Calculated properties

* unsupported 3-cation-layer (001) slab cleaved from ferroelectric o-Hf₀.₅Zr₀.₅O₂ (Pca21), polarization along the c axis, alternating Hf/Zr layers, OH⁻ added to the positive side and H⁺ to the negative side, 1 of each per 26 Å² surface cell: r2SCAN+rVV10 (remark: not checked against measurements) avg. OH–cation bond length (CN 2, negative polar face) 2.18 Å, ⟨q_Bader⟩ for OH coordinated by 2 cations on the negative polar face -0.68 e
* Rh (Fm3̄m, cubic), Clᵢ, Cl₂ partial pressure of 1 bar, provided no compound precipitates: RPBE on rescaled r2SCAN geometries (remark: not checked against measurements; the small cell strains the interstitial, raising its energy) log10 of the chlorine solubility (atoms per host atom) at 100 °C -77.3, log10 of the chlorine solubility (atoms per host atom) at 400 °C -45.1, log10 of the chlorine solubility (atoms per host atom) at 800 °C -30.2
* gaseous InCl(NEtMe)⁺, singlet, rearranged, cation of: chloro(ethylmethylamido)indium: ωB97X-D3(BJ) (remark: the ion is at best metastable) zero-point vibrational energy (ZPVE) 3.079 eV
* O vacancy near the SiO₂/Si₃N₄ interface, a-Si₃N₄, 0.2 Å from interface 1, 2-Si-bonded site, EF at a-Si₃N₄ VBM, chemical potential from the O₂ molecule: HSE06 (remark: one site in one model; not checked against measurements) formation energy, charge state 0 5.11 eV
* oxidation by the HO₂⁻ anion in water of the Ge-Si bond in a Ge(OSiH₃)(SiH₃)₂-SiH₃ cluster representing SiGe with a native oxide layer, multistep oxidation in 1 M etchant with 3 extra explicit solvent waters: ωB97M-V/C-PCM//B3LYP-D4 (remark: this method missed its lab check; no saddle was found, so a constrained structure stands in for it) G(TS1) − G(separated reactants) for Ge–O formation at 25 °C 22.7 kJ/mol
* reaction Ti(N(CH3)2)2(NH2)(Cp)* → Ti(N(CH3)2)2Cp(NH)* + H* on N/Ti-terminated TiN(100): harmonic transition-state theory on rev-vdW-DF2 (remark: this method missed its lab check on barriers) decadic logarithm of the forward rate coefficient in s⁻¹ at 200 °C 2.4, decadic logarithm of the forward rate coefficient in s⁻¹ at 300 °C 4.3, decadic logarithm of the forward rate coefficient in s⁻¹ at 400 °C 5.6, log10 of the site-normalized backward rate constant in s⁻¹ at unit coverages, 300 °C 6.3
* gas-phase reaction HfEt4 → HfHEt3 + C2H4: r2SCAN-D4//PBE0-D3(BJ) (remark: not checked against measurements; the saddle lies below the separated products) single-step enthalpy barrier at 298 K 109.4 kJ/mol
* monoclinic HfO2(010) between Pt(111) electrodes, O atom (bonded to 4 Hf at 2.07 to 2.33 Å; 4.1 Å into the monoclinic HfO2(010) from the electrode's outer plane) in a stack: LAK ΔSCF on r2SCAN geometries (remark: atoms' shifts narrowly missed their lab check; one small model of the interface; the shift's zero is unsure by a few tenths of an eV) EB − ⟨EB⟩ for O 1s (average taken in monoclinic HfO₂(010), 3–5.5 Å from the metal) 0.29 eV
* clean (100) facet of the cubic polymorph of TaN (distorted structure), Si atom (bonded to N of the surface) of reacted SiH4 (split into SiH2 (on N and Ta) and 2 × H (on Ta)), adsorption density 0.65 nm⁻²: PBEsol ΔSCF on r2SCAN+rVV10 geometries (remark: not checked against measurements; the thin slab distorts; the surface is metastable, as it has a lower form; the slab is probably too thin, so it may be 0.4 eV off; other products may be lower) silicon 2p3/2 core-electron binding energy shift (ΔCEBE) from Si bonded to 4 H in gaseous SiH₄, after addition of the work function of the surface without adsorbate -2.77 eV
* dissociation of adsorbed SiCl₂F₂ into SiClF₂* and Cl* on Si-terminated CoSi₂(111): harmonic transition-state theory on RPBE//rev-vdW-DF2 log10 of the site-normalized backward rate constant in s⁻¹ at unit coverages, 300 °C -1.8, log10 of the fraction of gas-phase collisions with the surface that lead to reaction at 300 °C -17.1
* one Li atom on free-standing monolayer GaSe with one Se vacancy in the upper face, where it lands from above: r2SCAN+rVV10 net Bader charge of Li 0.91 e, Hirshfeld magnetic moment of Li 0.02 Bohr magnetons, total magnetic moment 1 Bohr magnetons, minimum Li–Se separation 2.46 Å
* EtI adsorbed on hydroxylated monoclinic HfO2(-111), with 2.3 terminal OH and 2.3 bridging OH per nm², molecular adsorption, coverage 0.76 nm⁻²: HSE06-D3//r2SCAN+rVV10 (remark: not checked against measurements) electronic adsorption energy ΔE_ads, exothermic negative -0.97 eV
* α-cristobalite SiO₂ (101) with silanol number αOH = 4.9 nm⁻² (single silanols), C atom (in a molecule with no bond to the surface; bonded to 3 H and C) of intact adsorbed MeCHO, adsorption density 0.61 nm⁻²: PBEsol ΔSCF on r2SCAN+rVV10 geometries (remark: its lab check passed, but had no case like this; at best metastable, as a reacted form is lower) C 1s XPS peak position on a binding-energy scale zeroed at the adsorbate-free surface's vacuum level and calibrated with one measured line 291.39 eV
* gaseous Fe(CO)3(NH3), name: amminetricarbonyliron: ωB97M-V//ωB97X-D3(BJ) weight of Fe-centered 3d orbitals in the vertical-ionization hole orbital 57 %, weight of C-centered 2p orbitals in the vertical-ionization hole orbital 20 %, weight of O-centered 2p orbitals in the vertical-ionization hole orbital 16 %, √⟨r²⟩ of the orbital emptied upon vertical ionization 1.6 Å
* Co(CO)₃(NO) adsorbed on Ru(0001) precovered with 1 ML H in fcc hollows, molecular adsorption, coverage 0.99 nm⁻²: r2SCAN+rVV10 (remark: not checked against measurements; at best metastable, as a reacted form is lower in r2SCAN+rVV10) electronic adsorption energy ΔE_ads, exothermic negative -0.49 eV
* Mo–Pd pair (neutral atoms, isolated), lowest-lying state found, measured from the free-atom dissociation limit: scalar-relativistic MP2 (remark: not checked against measurements; less sure, as one determinant describes the pair poorly) potential energy of interaction with the atoms 1.8 Å apart 2.611 eV, potential energy of interaction with the atoms 2 Å apart -0.256 eV, potential energy of interaction with the atoms 2.2 Å apart -0.585 eV
* reaction CH* → C* + H* on Si-terminated IrSi(011) (axes b < a < c): r2SCAN+rVV10//rev-vdW-DF2 (remark: the same calculation in rev-vdW-DF2 missed its lab check; the surface itself rearranges) activation energy from the adsorbed reactant 1.43 eV
* gas-phase transition state leading from Si(CH₃)₃(OCH₃) and cyclic OSiH₂OSiH₂OSiH₂OSiH₂ to Si(CH₃)₃(OSiH₂OSiH₂OSiH₂OSiH₂OCH₃), singlet path; second reactant: a molecular model of a siloxane ring of four Si; surface modeled: silica: ωB97X-D3(BJ) imag. freq. (abs. value) 110 cm⁻¹, q_Hirshfeld (first reactant fragment) 0.14 e
* a-InGaZnO (In:Ga:Zn = 1:1:2), Zn atom (bonded to 4 O at 1.91 to 2.04 Å), quenched sample no. 6, free of defects: LAK on r2SCAN geometries (remark: such values missed their lab check; a learned potential made the glass) zinc-67 quadrupolar coupling C_Q -18.8 MHz
* gaseous ZnEt2(PMe3), name: diethyl(trimethylphosphine)zinc: ωB97X-D3(BJ) centre-to-ligand Zn–C distance 1.993 Å, Zn–P distance 2.597 Å, C–Zn–C angle 153 °, smallest ∠(C–Zn–P) 99 °, ∠(C–Zn–P)_max 108 °
* a-InGaZnO (In:Ga:Zn = 2:1:2), Zn atom (bonded to 4 O at 1.91 to 2.00 Å), quenched sample no. 1, free of defects: r2SCAN with semicore states (remark: such values missed their lab check; a learned potential made the glass) zinc-67 quadrupolar coupling C_Q -18.4 MHz
* Ta₂N (#162), Ag substituting for N, most stable of the symmetry-inequivalent sites: RPBE on r2SCAN geometries (remark: not checked against measurements) heat of solution of silver (references: bulk Ag, N₂) 8.74 eV
* Er_Al substitutional defect at the 180° DW on (101̄0) in wz-AlN, zigzag IDB*, defect charge 0 e, 1 defect/93 Å² of domain wall: r2SCAN+rVV10 (remark: not checked against measurements) defect binding energy at the domain wall, where positive values favour binding 0.032 eV, unsigned energy difference of the defect between the two domains 0.000 eV
* Si (Fd3̄m, cubic), Si-site C at the (111) ISF, charge state 0: r²SCAN Q_Bader(C), site nearest the fault plane -2.48 e, nearest-neighbour distance of C at the site closest to the fault plane 2.012 Å, Q_Bader(C), far from the fault -2.47 e, dNN(C) far from the fault 2.013 Å, relaxation volume far from the fault -24.9 Å^3
* C₂H₅* → C₂H₄* + H* on Mo(321): optB88-vdW//rev-vdW-DF2 (remark: not checked against measurements) reaction energy E_rxn, non-interacting separate adsorbates -0.27 eV
* HfF₄(100) with one added HfF₄ unit, reaction Hf* + 4 F* + Al(CH3)3(g) → HfF3(CH3)(g) + AlF(CH3)2(g) at the added Hf atom (originally bonded to 6 F), 1.52 nm² surface cell: ωB97M-V//r2SCAN+rVV10 (remark: r2SCAN+rVV10 missed its lab check on which materials etch) overall reaction energy per atom removed 2.25 eV
* the gas-phase ion-pair formation e⁻ + BH2F → BH2⁺ + F⁻ + e⁻: ωB97M-V//ωB97X-D3(BJ) (remark: not checked against measurements) thermochemical onset at 0 K 12.14 eV
* graphite(0001) surface, one impact of a neutral 14 eV Ar atom, incident angle 60° (0° = normal), undeflected path 1.79 Å from one C and 1.37 Å from a second, both in the topmost layer, sample at 0 K, frame with the highest force on the projectile: PBEsol on r2SCAN geometries (remark: not checked against measurements; one trajectory, not a mean) system potential energy measured from that of the unperturbed target and the free projectile 2.42 eV
* 4H-SiC, Cu_{Si}, ground-state structure at each charge state q: DD-r2SCAN (remark: not checked against measurements) V_rel (q = -2, EF = VBM) 4.8 Å^3, defect relaxation volume in charge state -2 at EF = E_CBM 3.8 Å^3, dE_f/dε_∥ ((001) biaxial strain, tension positive, charge state -2, EF = E_VBM) -35 meV/%, minimum ∂E_form/∂ε over orientations, uniaxial tension along [100] with lateral relaxation, charge state -2, Fermi level at Ev -51 meV/%, formation energy change per unit tensile strain under [100] uniaxial stress, highest value over orientations, q = -2, EF at the valence band maximum 4 meV/%
* amorphous In-Ga-Zn oxide (In:Ga:Zn = 3:2:1), In atom (bonded to 5 O; 3.71 Å from the defect) at an O vacancy (charge 0; the missing O was bonded to 2 In and 1 Ga; nearest metals In at 1.7 Å, In at 1.8 Å, Ga at 2.4 Å, In at 3.0 Å and Ga at 3.4 Å): r²SCAN (remark: such values missed their lab check, which had only other elements; a learned potential made the glass) ¹¹⁵In quadrupolar coupling constant C_Q -281 MHz, electric-field-gradient (EFG) asymmetry η 0.62
* a-WO₃ with 4.1 OH/nm² (W native oxide model), tetraisopropoxohafnium adsorbed, 1.46 nm² supercell: r2SCAN+rVV10 (remark: one patch of a glass that a learned potential made) Δμ per cell on adsorption (positive for positive end outward) 0.90 e Å, ZPVE contribution to the adsorption energy 0.12 eV, ΔS_ads (harmonic, 250 °C, 1 bar) -291 J/(mol K)
* InGaZnO₄ in the amorphous phase, H on metal at interstitial H (charge -1): r²SCAN (remark: such values missed their lab check, which had only other elements; a learned potential made the glass; some sites aren't minima in HSE06; some sites include a lasting rearrangement of the glass; most sites probably have a lower form) size of the quadrupole coupling C_Q of ²H (mean over the 9 sites where it's bonded to 2 In) 0.058 MHz, size of the quadrupole coupling C_Q of ²H (mean over the 7 sites where it's bonded to 1 In and 1 Ga) 0.060 MHz, size of the quadrupole coupling C_Q of ²H (mean over the 12 sites where it's bonded to 1 In and 1 Zn) 0.063 MHz, size of the quadrupole coupling C_Q of ²H (mean over the 10 sites where it's bonded to 2 Zn) 0.063 MHz